r²SCAN+rVV10 run on amorphous Hf2Si2O5N2 network, reaction Si-O + NH3 → Si-NH2 + H-O of one molecule with one Si-O bond, at one 1.59 Å bond picked for a low transition state, with the attacked Si bonded to 3 O and 1 N, and the leaving O to 1 Si and 1 Hf at an angle of 132° to the bond, with the molecule beside it, before it reacts (remark: a learned potential made the glass; other bonds change too) finished: Bader atomic charge Q of the attacked silicon centre = 3.21 e, QTAIM charge of the leaving O atom = -1.50 e, net Bader charge on the reacting molecule's N = -1.32 e, AIM charge on the hydrogen atom being transferred = 0.44 e
r²SCAN+rVV10 run on amorphous organosilicate dielectric (SiCOH) containing one -CH3 group per silicon atom (simulated as Si22C22O33H66), reaction Si-CH3 + CH3OH → Si-OCH3 + CH4 of one molecule with one Si-CH3 bond, before reaction, with the molecule sitting by one 1.86 Å bond taken as typical, where the attacked silicon bonds to 2 O and 2 C and the departing carbon to 3 H and 1 Si, making angles of 110°, 111° and 112° with the bond (remark: the glass is a bond-switching model) finished: Bader atomic charge Q of the attacked silicon centre = 3.04 e, QTAIM charge of the leaving C atom = -0.78 e, net Bader charge on the reacting molecule's O = -1.20 e, AIM charge on the hydrogen atom being transferred = 0.63 e
r²SCAN+rVV10 run on amorphous Si52N56H16 (a model of Si-rich SiN:H at 13 at.% H concentration), reaction Si-H + H2 → Si-H + H2 of one molecule with one Si-H bond, at one 1.48 Å bond picked as typical, with the attacked Si bonded to 1 H and 3 N, and the leaving H to 1 Si, with the molecule beside it, before it reacts (remark: the glass is a bond-switching model) finished: Bader atomic charge Q of the attacked silicon centre = 2.99 e, QTAIM charge of the leaving H atom = -0.67 e, Bader charge of the molecule-derived attacking H = 0.01 e, AIM charge on the hydrogen atom being transferred = -0.02 e
r²SCAN+rVV10 run on hydrogenated amorphous silicon carbonitride (SiCN:H) with 21% H (modelled as Si46N32C26H28), reaction Si-H + HCl → Si-Cl + H2 of one molecule with one Si-H bond, at one 1.49 Å bond picked as typical, with the attacked Si bonded to 1 H, 1 N and 2 C, and the leaving H to 1 Si, at the transition state (remark: the glass is a bond-switching model; other bonds change too) finished: Bader atomic charge Q of the attacked silicon centre = 2.73 e, QTAIM charge of the leaving H atom = -0.28 e, net Bader charge on the reacting molecule's Cl = -0.67 e, AIM charge on the hydrogen atom being transferred = 0.14 e
r²SCAN+rVV10 run on fluorine-doped silicate glass (SiOF) with 7 at% F (Si36F8O68 supercell), reaction Si-F + H2S → Si-SH + HF of one molecule with one Si-F bond, at one 1.58 Å bond picked for a low transition state, with the attacked Si bonded to 1 F and 3 O, and the leaving F to 1 Si, at the transition state (remark: the glass is a bond-switching model) finished: Bader atomic charge Q of the attacked silicon centre = 3.16 e, QTAIM charge of the leaving F atom = -0.78 e, net Bader charge on the reacting molecule's S = -0.42 e, AIM charge on the hydrogen atom being transferred = 0.44 e
r²SCAN+rVV10 run on hydrogenated amorphous silicon carbide (SiC:H) with 42% H (modelled as Si40C44H60), reaction Si-C + HBr → Si-Br + H-C of one molecule with one Si-C bond, at one 1.89 Å bond picked for a low product, with the attacked Si bonded to 4 C, and the leaving C to 1 H and 3 Si at angles of 84°, 113° and 116° to the bond, in the product (remark: the glass is a bond-switching model) finished: Bader atomic charge Q of the attacked silicon centre = 2.71 e, QTAIM charge of the leaving C atom = -1.40 e, net Bader charge on the reacting molecule's Br = -0.69 e, AIM charge on the hydrogen atom being transferred = 0.03 e
r²SCAN+rVV10 run on amorphous La2Si2O7 network, reaction Si-O + NH3 → Si-NH2 + H-O of one molecule with one Si-O bond, at one 1.63 Å bond picked for a low transition state, with the attacked Si bonded to 4 O, and the leaving O to 1 Si and 2 La at angles of 100° and 130° to the bond, with the molecule beside it, before it reacts (remark: a learned potential made the glass; other bonds change too) finished: Bader atomic charge Q of the attacked silicon centre = 3.21 e, QTAIM charge of the leaving O atom = -1.54 e, net Bader charge on the reacting molecule's N = -1.36 e, AIM charge on the hydrogen atom being transferred = 0.44 e
r²SCAN+rVV10 run on amorphous Zn2SiO4, reaction Si-O + CH3OH → Si-OCH3 + H-O of one molecule with one Si-O bond, at one 1.66 Å bond picked as typical, with the attacked Si bonded to 4 O, and the leaving O to 2 Si and 1 Zn at angles of 120° and 121° to the bond, in the product (remark: a learned potential made the glass; other bonds change too) finished: Bader atomic charge Q of the attacked silicon centre = 3.24 e, QTAIM charge of the leaving O atom = -1.46 e, net Bader charge on the reacting molecule's O = -1.40 e, AIM charge on the hydrogen atom being transferred = 0.66 e
r²SCAN+rVV10 run on SiOCN (amorphous, 11 at% H, model formula Si40O40N18C10H14), reaction Si-C + HBr → Si-Br + H-C of one molecule with one Si-C bond, at one 1.86 Å bond picked as typical, with the attacked Si bonded to 2 O, 1 N and 1 C, and the leaving C to 2 H and 2 Si at angles of 109°, 110° and 112° to the bond, in the product (remark: the glass is a bond-switching model) finished: Bader atomic charge Q of the attacked silicon centre = 3.11 e, QTAIM charge of the leaving C atom = -0.74 e, net Bader charge on the reacting molecule's Br = -0.68 e, AIM charge on the hydrogen atom being transferred = 0.04 e
r²SCAN+rVV10 run on SiOₓ (amorphous, x = 1.75, cell formula Si40O70), reaction Si-O + H2 → Si-H + H-O of one molecule with one Si-O bond, product of attack on a representative 1.61 Å Si–O bond, attacked Si initially coordinated by 4 O, leaving O by 2 Si at 123° to that bond (remark: the glass is a bond-switching model) finished: Bader atomic charge Q of the attacked silicon centre = 3.14 e, QTAIM charge of the leaving O atom = -1.46 e, Bader charge of the molecule-derived attacking H = -0.67 e, AIM charge on the hydrogen atom being transferred = 0.65 e
r²SCAN+rVV10 run on densified amorphous SiO2, reaction Si-O + HCl → Si-Cl + H-O of one molecule with one Si-O bond, at one 1.63 Å bond picked as typical, with the attacked Si bonded to 4 O, and the leaving O to 2 Si at an angle of 124° to the bond, before the molecule comes (remark: the glass is a bond-switching model) finished: Bader atomic charge Q of the attacked silicon centre = 3.24 e, QTAIM charge of the leaving O atom = -1.63 e
r²SCAN+rVV10 run on Si36O75H6 model of amorphous SiO2 with a 1:6 OH-to-Si ratio, reaction Si-OH + H2S → Si-SH + H2O of one molecule with one Si-OH bond, at one 1.61 Å bond picked for a low transition state, with the attacked Si bonded to 4 O, and the leaving O to 1 H and 1 Si at an angle of 119° to the bond, at the transition state (remark: the glass is a bond-switching model; the highest of 2 saddles) finished: Bader atomic charge Q of the attacked silicon centre = 3.19 e, QTAIM charge of the leaving O atom = -1.42 e, net Bader charge on the reacting molecule's S = -0.49 e, AIM charge on the hydrogen atom being transferred = 0.58 e
r²SCAN+rVV10 run on amorphous SiBCN with 8% H (modelled as Si28B24N54C8H10), reaction Si-N + HBr → Si-Br + H-N of one molecule with one Si-N bond, at one 1.67 Å bond picked as typical, with the attacked Si bonded to 3 N and 1 C, and the leaving N to 3 Si at angles of 124° and 140° to the bond, at the transition state (remark: the glass is a bond-switching model; other bonds change too; the attacked bond doesn't fully break) finished: Bader atomic charge Q of the attacked silicon centre = 2.93 e, QTAIM charge of the leaving N atom = -2.22 e, net Bader charge on the reacting molecule's Br = -0.36 e, AIM charge on the hydrogen atom being transferred = 0.18 e